Calculated properties

amorphous SiO2 with 4.1 OH per nm², reaction O-H* + MoO2Cl2 → O-MoO2Cl* + HCl at a full inhibitor layer of butyl(dimethylamino)dimethylsilane (bound by SiMe2(nBu)(NMe2) + H* → SiC6H15* + C2H7N; 2.1 per nm²), less one molecule per cell,, 1.45 nm² cell by r²SCAN+rVV10 (remark: not checked against measurements; one patch of a glass that a learned potential made; the slab has a lower form) => apparent barrier (transition state vs. separated reactants) 0.04 eV, transition-state energy relative to the adsorbed state 0.73 eV, reaction energy from the separated reactants to the adsorbed products -0.42 eV, E(separated products) − E(separated reactants) 0.01 eV
amorphous Al2O3 with 7.2 OH per nm², reaction O-H* + MoCp2H2 → O-MoH2(C5H5)* + CpH (MoCp2H2 = bis(cyclopentadienyl)dihydridomolybdenum) at a full inhibitor layer of aniline (bound by aniline + OH* → C6H6N* + H2O; 4.5 per nm²), less one molecule per cell,, 1.11 nm² cell by rev-vdW-DF2//r²SCAN+rVV10 (remark: not checked against measurements; from a constrained structure, not a true saddle; one patch of a glass that a learned potential made; the slab has a lower form) => apparent barrier (transition state vs. separated reactants) 5.59 eV, transition-state energy relative to the adsorbed state 6.17 eV, transition-state energy difference between the inhibited and uninhibited surfaces (inhibited − uninhibited, each at its best site) 4.95 eV
amorphous Si₃N₄, surface groups: 4.3 NH₂/nm² + 4.3 NH/nm², reaction Mo(CO)6 → MoC6O6(NH2)* (in which the surface's Si-N bond parts, with what it took from the surface in brackets) at a full inhibitor layer of hexafluoroacetylacetone (enol) (bound by Hhfac + NH2* → C5HO2F6* + NH3; 1.7 per nm²), in-plane cell area 1.16 nm² by ωB97M-V//r²SCAN+rVV10 (remark: not checked against measurements; its edge-sharing tetrahedra may be unusually reactive; one patch of a glass that a learned potential made; the slab has a lower form) => apparent barrier (transition state vs. separated reactants) 1.44 eV, transition-state energy relative to the adsorbed state 1.93 eV, transition-state energy difference between the inhibited and uninhibited surfaces (inhibited − uninhibited, each at its best site) 0.27 eV, reaction energy from the separated reactants to the adsorbed products 0.07 eV
clean (0001) facet of Ru, reaction Ru(acac)2(CO)2 → C12H13O6Ru* + H* (by C-H scission; Ru(acac)2(CO)2 = bis(acetylacetonato)dicarbonylruthenium), in-plane cell area 1.57 nm² by r²SCAN+rVV10 (remark: this method missed its lab check on barriers) => apparent barrier (transition state vs. separated reactants) -3.55 eV